Computed values

MnRuSi$_{2}$ [P2$_{1}$] by PBEsol -> mean Ru-site bond distance (CN = 13) 2.633 Å